Computed values

With DFT (r2SCAN), we obtain for the 102 O atoms in amorphous In-Ga-Zn-O (In:Ga:Zn = 3:2:1) (pristine, quenched model 5) (remark: not checked against measurements; a learned potential made the glass) a mean initial-state ΔEB(O 1s) for the 4 sites with 2 Ga + 1 Zn coordination (zero at the mean of all O sites) of 0.25 eV, a mean initial-state ΔEB(O 1s) for the 18 sites with 2 In + 1 Ga coordination (zero at the mean of all O sites) of -0.16 eV, a mean initial-state ΔEB(O 1s) for the 6 sites with 2 In + 2 Ga coordination (zero at the mean of all O sites) of 0.20 eV, a mean initial-state ΔEB(O 1s) of the 12 atoms bonded to 2 In, 1 Ga and 1 Zn (vs. mean of all O) of 0.08 eV, a mean initial-state ΔEB(O 1s) for the 5 sites with 2 In + 2 Zn coordination (zero at the mean of all O sites) of -0.06 eV and a site-averaged O 1s binding energy shift ΔEB neglecting final-state effects for the 6 atoms with a first coordination shell of 3 In, relative to the overall O average of -0.21 eV.
Calculations on the 11 O atoms (those within 4 Å of the defect) at an O vacancy holding one H (charge +1; as H on metal; the missing O was bonded to 1 In and 2 Ga; nearest metals Ga at 1.8 Å, In at 2.3 Å, Zn at 2.8 Å, Zn at 2.8 Å and Zn at 3.1 Å) in amorphous In-Ga-Zn-O (In:Ga:Zn = 1:2:1) with DFT (r2SCAN) (remark: not checked against measurements; a learned potential made the glass; without the cell's charged background, about 0.2 eV higher per unit of positive charge) yield an average O 1s XPS binding-energy shift (initial-state approximation, referenced to the same atoms without the defect) of -0.01 eV.
With DFT (r2SCAN), we obtain for the 20 O atoms (those within 4 Å of the defect) at an O vacancy with one H 2.5 Å away (charge -1; as H on metal; the missing O was bonded to 2 In, 1 Ga and 1 Zn; the metals nearest to the vacant site are In at 1.8 Å, In at 1.9 Å, Ga at 2.3 Å, Zn at 2.5 Å and Zn at 3.7 Å) in amorphous In-Ga-Zn-O (In:Ga:Zn = 1:3:2) (remark: not checked against measurements; a learned potential made the glass; metals trap two of the electrons, and in HSE06 such forms are almost never as stable as charge +1; without the cell's charged background, about 0.2 eV higher per unit of positive charge) an average O 1s XPS binding-energy shift (initial-state approximation, referenced to the same atoms without the defect) of -0.07 eV.
Calculations on the 12 O atoms (those within 4 Å of the defect) at an O vacancy (charge 0; the missing O was bonded to 1 In and 2 Ga; nearest metals In at 1.6 Å, Ga at 1.7 Å, Ga at 2.4 Å, Ga at 3.2 Å and Ga at 3.7 Å) in amorphous In-Ga oxide (In:Ga = 1:2) with DFT (r2SCAN) (remark: not checked against measurements; a learned potential made the glass) yield an average O 1s XPS binding-energy shift (initial-state approximation, referenced to the same atoms without the defect) of -0.02 eV.
Calculations on the model's 2 O atoms bonded to two Al and one Ga in the amorphous Al2O3 in a stack of a-Al2O3-coated a-InGaZn4O7 with PBEsol on HSE06 geometries (remark: atoms' shifts narrowly missed their lab check; one small model of the interface) yield a mean initial-state O 1s core-level shift (CLS), referenced to the average BE inside the a-Al2O3 of 0.89 eV, a lower end of the range of initial-state O 1s binding energy shifts from the average line inside the amorphous Al2O3 of 0.79 eV and a max. initial-state O 1s BE shift (vs. mean BE inside the a-Al2O3) of 0.99 eV.
With DFT (r2SCAN), we obtain for the 11 non-hydroxyl O atoms (those within 4 Å of the defect) at interstitial H (charge +1; as a hydroxyl; nearest metals Ga at 2.5 Å, Ga at 2.5 Å, Ga at 2.8 Å, Ga at 2.8 Å and In at 3.0 Å) in amorphous In-Ga-Zn-O (In:Ga:Zn = 1:4:1) (remark: not checked against measurements; a learned potential made the glass; without the cell's charged background, about 0.2 eV higher per unit of positive charge) an average O 1s XPS binding-energy shift (initial-state approximation, referenced to the same atoms without the defect) of 0.09 eV.
Calculations on the 14 O atoms (those within 4 Å of the defect) at an O vacancy holding one H (charge -1; as H on metal; the missing O was bonded to 4 In; nearest metals In at 2.0 Å, In at 2.2 Å, In at 2.3 Å, In at 2.4 Å and Zn at 3.3 Å) in In-Zn-O in the amorphous phase (In:Zn at. ratio 5:1) with DFT (r2SCAN) (remark: not checked against measurements; a learned potential made the glass; it may ionize in a larger cell; metals trap two of the electrons, and in HSE06 such forms are almost never as stable as charge +1; without the cell's charged background, about 0.2 eV higher per unit of positive charge) yield an average O 1s XPS binding-energy shift (initial-state approximation, referenced to the same atoms without the defect) of -0.01 eV.
With DFT (r2SCAN), we obtain for the 13 O atoms (those within 4 Å of the defect) at an O vacancy (charge 0; the missing O was bonded to 2 Ga and 1 Zn; nearest metals Zn at 1.3 Å, Ga at 1.6 Å, Ga at 2.8 Å, Ga at 3.2 Å and Ga at 3.5 Å) in amorphous Ga-Zn oxide (Ga:Zn = 2:1) (remark: not checked against measurements; a learned potential made the glass; includes a lasting rearrangement of the glass) an average O 1s XPS binding-energy shift (initial-state approximation, referenced to the same atoms without the defect) of -0.03 eV.
Calculations on the 10 non-hydroxyl O atoms (those within 4 Å of the defect) at interstitial H (charge -1; as a hydroxyl; nearest metals Zn at 2.4 Å, In at 2.5 Å, Zn at 2.6 Å, In at 2.7 Å and Zn at 2.7 Å) in In-Zn-O in the amorphous phase (In:Zn at. ratio 1:2) with DFT (r2SCAN) (remark: not checked against measurements; a learned potential made the glass; it may ionize in a larger cell; metals trap two of the electrons, and in HSE06 such forms are almost never as stable as charge +1; without the cell's charged background, about 0.2 eV higher per unit of positive charge) yield an average O 1s XPS binding-energy shift (initial-state approximation, referenced to the same atoms without the defect) of -0.04 eV.
With DFT (r2SCAN), we obtain for the 99 O atoms in amorphous In-Ga-Zn-O (In:Ga:Zn = 2:1:1) (pristine, quenched model 8) (remark: not checked against measurements; a learned potential made the glass) a mean initial-state ΔEB(O 1s) for the 7 sites with 2 In + 1 Ga coordination (zero at the mean of all O sites) of -0.10 eV, a mean initial-state ΔEB(O 1s) of the 12 atoms bonded to 2 In, 1 Ga and 1 Zn (vs. mean of all O) of 0.21 eV, a mean initial-state ΔEB(O 1s) for the 6 sites with 2 In + 2 Zn coordination (zero at the mean of all O sites) of 0.11 eV, a site-averaged O 1s binding energy shift ΔEB neglecting final-state effects for the 4 atoms with a first coordination shell of 3 In, relative to the overall O average of -0.31 eV, a mean initial-state ΔEB(O 1s) for the 12 sites with 3 In + 1 Ga coordination (zero at the mean of all O sites) of 0.11 eV and a mean initial-state ΔEB(O 1s) for the 13 sites with 3 In + 1 Zn coordination (zero at the mean of all O sites) of -0.24 eV.
Calculations on the 13 non-hydroxyl O atoms (those within 4 Å of the defect) at interstitial H (charge -1; as a hydroxyl; nearest metals Ga at 2.5 Å, In at 2.7 Å, In at 2.8 Å, In at 3.0 Å and Ga at 3.0 Å) in amorphous In-Ga-Zn oxide (In:Ga:Zn = 2:3:1) with DFT (r2SCAN) (remark: not checked against measurements; a learned potential made the glass; it may ionize in a larger cell; metals trap two of the electrons, and in HSE06 such forms are almost never as stable as charge +1; without the cell's charged background, about 0.2 eV higher per unit of positive charge) yield an average O 1s XPS binding-energy shift (initial-state approximation, referenced to the same atoms without the defect) of 0.08 eV.
With DFT (r2SCAN), we obtain for the 14 O atoms (those within 4 Å of the defect) at an O vacancy (charge 0; the missing O was bonded to 3 Ga; nearest metals Ga at 1.4 Å, Ga at 1.9 Å, Ga at 2.3 Å, In at 3.4 Å and Ga at 3.7 Å) in In-Ga-O in the amorphous phase (In:Ga at. ratio 1:1) (remark: not checked against measurements; a learned potential made the glass) an average O 1s XPS binding-energy shift (initial-state approximation, referenced to the same atoms without the defect) of -0.12 eV.
With DFT (r2SCAN), we obtain for the 10 O atoms (those within 4 Å of the defect) at an O vacancy (charge +2; the missing O was bonded to 3 In; nearest metals In at 2.1 Å, In at 2.2 Å, In at 2.4 Å, Ga at 3.2 Å and In at 3.3 Å) in amorphous InGaZnO4 (remark: not checked against measurements; a learned potential made the glass; without the cell's charged background, about 0.2 eV higher per unit of positive charge) an average O 1s XPS binding-energy shift (initial-state approximation, referenced to the same atoms without the defect) of 0.40 eV.
With DFT (r2SCAN), we obtain for the 14 non-hydroxyl O atoms (those within 4 Å of the defect) at interstitial H (charge -1; as a hydroxyl; nearest metals Ga at 2.4 Å, Ga at 2.5 Å, Ga at 2.6 Å, Ga at 2.6 Å and Ga at 2.9 Å) in amorphous Ga2O3 (remark: not checked against measurements; a learned potential made the glass; metals trap two of the electrons; includes a lasting rearrangement of the glass; without the cell's charged background, about 0.2 eV higher per unit of positive charge) an average O 1s XPS binding-energy shift (initial-state approximation, referenced to the same atoms without the defect) of -0.13 eV.
With DFT (r2SCAN), we obtain for the 12 O atoms (those within 4 Å of the defect) at an O vacancy (charge 0; the missing O was bonded to 2 In and 2 Zn; nearest metals In at 1.7 Å, In at 2.0 Å, Zn at 2.1 Å, Zn at 2.5 Å and In at 3.6 Å) in In-Zn-O in the amorphous phase (In:Zn at. ratio 1:1) (remark: not checked against measurements; a learned potential made the glass) an average O 1s XPS binding-energy shift (initial-state approximation, referenced to the same atoms without the defect) of 0.04 eV.
With DFT (r2SCAN), we obtain for the 14 non-hydroxyl O atoms (those within 4 Å of the defect) at interstitial H (charge +1; as a hydroxyl; nearest metals Ga at 2.5 Å, Ga at 2.6 Å, Ga at 2.6 Å, Ga at 2.7 Å and Ga at 3.3 Å) in Ga-Zn-O in the amorphous phase (Ga:Zn at. ratio 5:1) (remark: not checked against measurements; a learned potential made the glass; includes a lasting rearrangement of the glass; without the cell's charged background, about 0.2 eV higher per unit of positive charge) an average O 1s XPS binding-energy shift (initial-state approximation, referenced to the same atoms without the defect) of -0.03 eV.